DFT results

formula, space group, system, theory, remark, ΔEf [eV/atom], experiment
Ni6RhCo, P4/mmm, -, RPA@PBEsol, doubtful: it includes the strain energy of another functional's geometry, 0.01, -
hexagonal tin silicide (SnSi2), P6/mmm, -, r²SCAN+SOC, doubtful: it includes the strain energy of another functional's geometry, 0.59, -
tetragonal Zr-Ti-Pd compound ZrTi2Pd5, I4/mmm, -, GGA-PBEsol, -, -0.65, -
V2MoGe, Ama2, -, r²SCAN, -, -0.38, -
Pb3Ge3Si2, R3m, -, GGA-PBEsol, -, 0.25, -
monoclinic lead cadmium tin selenide (PbCd2SnSe4), C2, -, r²SCAN, -, -0.58, -
hexagonal Y-Ti-Cu compound Y2TiCu6, P6/mmm, -, r²SCAN, doubtful: it includes the strain energy of another functional's geometry, -0.08, -
monoclinic Ca2 In4 La1 Si4 Y1, C2/m, -, WC, doubtful: it includes the strain energy of another functional's geometry, -0.36, -
CaGeSe2, Fd-3m, -, DFT-LDA, -, -1.11, -
In4Al3Sb7, R3m, R3m order with 43% unlike pairs, HSE, -, -0.23, -
trigonal Al3 As2 Sb1, P-3m1, -, HSE, -, -0.20, -
PdGe4, P3121, -, r²SCAN+rVV10, doubtful: it includes the strain energy of another functional's geometry, 0.03, -
triclinic tungsten(VI) sulfide, P-1, -, PET-OMat-S (machine-learned potential), doubtful: it includes the strain energy of another functional's geometry, -0.34, -
cubic Hf-Pd-Cd-Al compound HfPdCdAl, F-43m, -, r²SCAN, -, -0.36, -
tetragonal Ca1 Lu1 S1 Se1, P4mm, -, r²SCAN, -, -2.12, -
rhombohedral N1 Pb1 S3, R-3, -, r²SCAN+rVV10, -, 0.10, -
rhombohedral Pb3 S3 Se1 Zn1, R3m, -, GGA-PBEsol, -, -0.48, -
Ta2NbC3, Cmcm, -, AM05, doubtful: it includes the strain energy of another functional's geometry, -0.69, -
monoclinic potassium thorium sulfide (K4ThS4), C2/m, -, GGA-PBEsol, -, -1.47, -
CoAgSn2, P-3m1, -, rSCAN, doubtful: it includes the strain energy of another functional's geometry, 0.12, -
tetragonal tungsten(VI) dioxydibromide, P4/mmm, -, RPA@r²SCAN, -, -1.43, WO2Br2 (phase not stated): formation enthalpy = -170.3 kcal/mol (298 K)
YTaBi2O8, Immm, -, OFR2, doubtful: it includes the strain energy of another functional's geometry, -2.13, -
trigonal Hf1 Mo3 Se2 Te6, P3m1, -, revTPSS, doubtful: it includes the strain energy of another functional's geometry, -0.49, -
trigonal lead zinc sulfide (PbZn5S6), P3m1, -, DFT-LDA, doubtful: it includes the strain energy of another functional's geometry, -0.75, -
hexagonal tungsten aluminum carbide (W2AlC), P63/mmc, -, vdW-DF3-opt1, -, -0.02, -
La2Bi4O8BrCl, I4/mmm, -, r²SCAN, -, -2.20, -
cubic Ti-Co-Pd compound Ti6CoPd, Pm-3, -, DFT-LDA, -, -0.29, -
rhombohedral As2 P6 Sc3 Y5, R-3m, -, r²SCAN, -, -1.78, -
orthorhombic titanium tungsten boride (TiWB2), Amm2, -, PET-OMat-S (machine-learned potential), -, -0.77, -
monoclinic titanium platinum telluride (TiPtTe4), P2/m, -, DFT-LDA, -, -0.41, -
monoclinic C6HBr2N3O6, C2, -, SevenNet-l3i5+D3(BJ) (machine-learned potential), -, -0.07, -
monoclinic Bi5 Ge1 S5, C2/m, -, TM, doubtful: it includes the strain energy of another functional's geometry, -0.23, -